## Ta$_{5}$MoPt$_{2}$ [P$\bar{4}$m2]
EAM (force field) results
bulk elastic modulus: 197 GPa